Simulation summary

compound & symmetry & functional & result & experimental value \\
\hline
cubic LaAlO3 & Pm-3m & HSE06 hybrid DFT & theoretical direct band gap 5.051 eV & LaAlO3 (perovskite, R-3c): band gap = 5.6 eV \\
InB4N2P3 & R3m & GFN1-xTB (tight binding) & V/N 12 Å3/atom & - \\
Ba5Se4Te & I4/m & r2SCAN meta-GGA & elastic-constant Debye temperature TD 206.1 K & - \\
tetragonal Li₂MgS₄Si & I4̄2m & r2SCAN meta-GGA & ΔEf -1.3 eV/atom & - \\